Simulation summary

| Formula | Symmetry | System | Method | Remark | Result |
|---|---|---|---|---|---|
| Ni(CH$_{2}$CHCH$_{2}$)/Si-terminated NiSi$_{2}$(111) with an Ni precoverage of 15.6 nm⁻² | - | 1.15 nm² cell | rev-vdW-DF2 | - | shortest bond from adsorbate Ni to surface Ni 2.33 Å; smallest bond length between Ni of the adsorbate and Si of the surface 2.50 Å; smallest bond length between C of the adsorbate and Ni of the surface 2.05 Å; longest intra-adsorbate Ni-C bond length 2.03 Å; longest intra-adsorbate C-H bond length 1.10 Å; maximum C-C bond length within the adsorbate 1.45 Å |
| monoclinic HfO2 | P21/c | In on Hf's site next to Ta on Hf's site, charge 0, atom: Ta with 7 O at 1.93 to 2.22 Å, part of the defect | r2SCAN ΔSCF | such values missed their lab check, which had only other elements; the frozen core may make Ta's shifts 10 to 20% too large | Ta 4f core-level shift with respect to Ta_Hf in the +1 charge state -0.32 eV; initial-state contribution to the Ta 4f core-level shift relative to substitutional Ta on the Hf site in charge state +1 -0.32 eV; final-state component of the Ta 4f CLS (vs. Ta_Hf with q = +1) 0.00 eV |
| amorphous HfAl$_{2}$O$_{5}$ network | - | reaction Hf-O + HBr → Hf-Br + H-O of one molecule with one Hf-O bond, at one 2.11 Å bond picked for a low transition state, with the attacked Hf bonded to 7 O, and the leaving O to 3 Hf and 1 Al at angles of 93°, 105° and 150° to the bond | PBE0-D3(BJ) on r2SCAN+rVV10 geometries | a learned potential made the glass | computed E$_{g}$(Γ) before the molecule arrives 6.58 eV |
| amorphous In-Ga-Zn oxide (In:Ga:Zn = 1:3:2) | - | Zn atom (bonded to 4 O at 1.86 to 2.08 Å), defect-free, quenched sample 6 | r2SCAN with semicore states | such values missed their lab check; a learned potential made the glass | C_Q(⁶⁷Zn) -21.8 MHz |
| polar orthorhombic (Pca21) HfO2 with Sr on 6.25% of the cation sites and W on 6.25% of the cation sites | - | stress-free, one quasi-random Hf28Sr2W2O64 cell | DFT (PBEsol) | not checked against measurements | Hill average of the bulk modulus, K$_{H}$ 197 GPa; Hill-averaged shear modulus 99 GPa |
| the reaction cyclo[C(CH3)(SiI3)CHCHCHCH]* → (MeCp)* + SiI3* on Si-terminated HfSi(210) (axes b < c < a) | - | - | RPBE//rev-vdW-DF2 | not checked against measurements; an adsorbate has partly split | surface reaction energy ΔE, each adsorbate in its own cell -2.12 eV |
| 2H-WSe2 (P63/mmc) with Mo on 4.17% of the W sites (6.7×10²⁰ cm⁻³) | - | bulk layered crystal, periodic array of neutral dopants, at the undoped r2SCAN+rVV10 lattice, no spin-orbit coupling | LAK on r2SCAN+rVV10 geometries | not checked against measurements | host-band free-carrier count per dopant 0.00 |
| bare Pt(111) | - | C atom (in C2H5Zn; bonded to 2 H, C and Zn) of the adsorbed product of the step ZnEt2 → ZnEt* + Et*, coverage 0.94 per nm² | RPBE ΔSCF on r2SCAN+rVV10 geometries | not checked against measurements; the program warned about the relaxation's electronic state; the product may have lower forms | core-level C 1s binding-energy shift (relative to C bonded to 2 H, C and Zn in gaseous ZnEt2, after adding the adsorbate-free surface's work function) -1.07 eV |
| the reaction Cu(dmap)2* → Cu(dmap)* + dmap* on Al-terminated θ-CuAl2(001) precovered with 10.9 O per nm² | - | 1.83 nm² cell, dmap: 1-dimethylamino-2-propoxide | optB88-vdW//rev-vdW-DF2 | the same calculation in rev-vdW-DF2 missed its lab check on clean surfaces' barriers; the surface itself rearranges; the layer rearranges into a lower form than its reference; the layer has a lower arrangement that the search missed; the layer rearranges into a higher form than its reference, and a lower one may exist | E$_{TS}$ − E(separately adsorbed products) 2.82 eV |
| mono-H-terminated Ge(111), one H per top-layer Ge | - | etch step (*Ge)SiCl3 + Cl(g) → *Ge• + SiCl4(g) (Cl• breaking the last Si-Ge back bond, from the Si side), 1.25 nm² cell | RPBE//r2SCAN+rVV10 | not checked against measurements; its electronic state is in doubt | E$_{des}$ of the gaseous product -0.16 eV |
| gaseous CoCp(NMe3)⁺ | - | quartet, cation of: (cyclopentadienyl)(trimethylamine)cobalt | ωB97X-D3(BJ) | - | Co Hirshfeld charge 0.42 e; Hirshfeld fragment charge of Cp 0.14 e; sum of Hirshfeld atomic charges over the trimethylamine ligand 0.43 e; Co Hirshfeld spin population 2.58; Hirshfeld spin density on the cyclopentadienyl ligand 0.35; Hirshfeld α−β population on the NMe3 ligand 0.07 |
| reaction in water of the OH⁻ anion with the silicon nitride model compound Si(NH$_{2}$)$_{3}$-NH$_{2}$ to break the Si–N bond | - | 1 further explicit water, etchant at 1 mol/L, associative path | r2SCAN-D4/SMD//B3LYP-D4 | this method missed its lab check; the change with temperature is unreliable; with so few waters the barrier may be far off; ωB97M-V's Si-N barriers are far below those from measured etch rates | log10 of the per-bond transition state theory rate in s⁻¹ at 80 °C in 1 M etchant 2.6 |